Simulation summary

Within DD-PBE0 on HSE06 geometries, Pd replacing Mg in magnesium monoxide (MgO) (charge +1, spin 1/2, about D4h symmetry, nucleus: Mg with 6 O at 2.07 to 2.15 Å, 3.01 Å from the atom with the most spin, mean of 8 alike) is found to have a quadrupole coupling eQVzz/h of ²⁵Mg of 1.87 MHz and a net spin on the atom (in its Voronoi cell) of -0.002 electrons.